When Mg2IrCu3 (R-3m, No. 166) is calculated with WC, the density of states within about 0.2 eV of the Fermi energy is 0.427 states/eV per atom.

We ran hybrid DFT (HSE06) on Rb2AuI (Cmcm) and found that its E_f is -0.9 eV/atom.